Simulation summary

tetragonal TiCu4ZnAl2 in P4/mmm, #123, neutral aluminum antisite on the zinc site (Al(Zn)), calculated in a cell of 32 atoms | r2SCAN+D3(BJ)-ATM | D(E) averaged from about 0.4 eV below to about 0.4 eV above EF: 0.377 states/eV per atom
(100) barite-type potassium fluoroborate surface, slab thickness = 4.3 Å | vdW-DF3-opt2 | calculated direct gap Eg,dir: 7.222 eV
rhombohedral InGa4P5 in R3m, #160 | LDA | directional harmonic mean hole mass ⟨1/mh*⟩⁻¹: 0.238 m_0
monoclinic Pt3Ni2CuAl6 in P2/m, #10, iron on the nickel site (Fe(Ni)), substitution level 1/4 | HSE06 | D(E) averaged from about 0.4 eV below to about 0.4 eV above EF: 0.251 states/eV per atom | degree of spin polarisation around EF: -4.94 % | largest single-site spin moment (m_max): 2.060 μB
rhombohedral Zr2Nb2Ru in R3m, #160 | revTPSS | calculated E_gap: 0.0 eV
(110) orthorhombic Ni3Sn2Sb surface in Cmcm, #63, slab thickness = 5.9 Å | PBEsol | γ_surf: 1.4 J/m^2
(11-20) rhombohedral YInSe2 surface in R3m, #160, slab thickness = 8.1 Å | HSE06 | γ_surf: 0.5 J/m^2
(100) triclinic copper niobate surface in P-1, #2, slab thickness = 10.9 Å | r2SCAN+D3(BJ) (remark: not the ground state) | largest single-site spin moment (m_max): 0.690 μB
(001) orthorhombic Pb2CdS3 surface in Cmcm, #63, slab thickness = 11.7 Å | PBEsol | E_vac − E_CBM: 3.5 eV
NbMoSn2S8 in Pmm2, Sb substituting for Sn (site 2 of 2), 1 in 4 | optB88-vdW | D(E) averaged from about 0.4 eV below to about 0.4 eV above EF: 0.413 states/eV per atom
Pd3S4 in Fd-3m, neutral Pd interstitial, 56-atom cell | PBEsol | D(E) averaged from about 0.4 eV below to about 0.4 eV above EF: 0.433 states/eV per atom
orthorhombic MgCd3Te4 in Amm2, #38, arsenic on the tellurium site (As(Te)) (next to 2 Cd and 2 Mg), substitution level 1/16 | HSE06 (remark: doubtful: it includes the strain energy of another functional's geometry) | ΔE_sub: 2.2 eV
(010) orthorhombic LaCuO3 surface in Ama2, #40, slab thickness = 19.0 Å | r2SCAN | γ_surf: 1.1 J/m^2
tetragonal La2Pd3IrSn4 in P-4m2, #115, neutral vacant tin site (Va(Sn)) (site 1 of 3), calculated in a cell of 30 atoms | HSE06 (remark: doubtful: the cell's symmetry or starting geometry may have kept it from a lower structure) | D(E) averaged from about 0.4 eV below to about 0.4 eV above EF: 0.526 states/eV per atom
monoclinic BaCaGeS4 in P2_1/m, #11, bromine on the sulfur site (Br(S)) (site 1 of 3), substitution level 1/16 | HSE06 | calculated maximum bandgap in the neighbourhood of the Fermi energy: 1.277 eV | calculated E_LUMO − E_HOMO: 1.277 eV | total spin magnetic moment of the cell: 1 μB | largest single-site spin moment (m_max): 0.216 μB
MnNi2Zn in P4/mmm, neutral Mn vacancy, 32-atom cell | r2SCAN | avg. 1NN radial relaxation around the defect (+ outward, − inward): -0.041 Å | max. displacement of host atoms: 0.050 Å